{"formula": "a-HfO2 with an OH site density of 6.7 sites/nm²", "case": "reaction O-[C3H9Si]* + ZrCl4 → O-ZrCl3* + [C3H9Si]Cl at a full inhibitor layer of (dimethylamino)trimethylsilane (bound by SiMe3(NMe2) + H* → SiC3H9* + C2H7N; 2.5 per nm²), less one molecule per cell,, 1.19 nm² cell, gas at 10 Pa", "xc": "transition-state theory on ωB97M-V//r2SCAN+rVV10", "remark": "not checked against measurements; one patch of a glass that a learned potential made; with estimated vibrations", "log10 of the rate constant of the reaction from the adsorbed state in s⁻¹ (250 °C)": -9.4}